DFT results

At the CHGNet 0.3.0 (machine-learned potential) level, CoNiF4 in Cmmm shows a softest optical mode frequency at q = 0 (negative if unstable) of 59.05 cm-1.